First-principles data

* orthorhombic LaLuCr2CSi2 in Cmcm, #63: OFR2 (remark: doubtful: it includes the strain energy of another functional's geometry) energy of mixing ΔE_mix (reference states: La2Cr2CSi2 and Lu2Cr2CSi2, both in space group I4/mmm) 27.36 meV per atom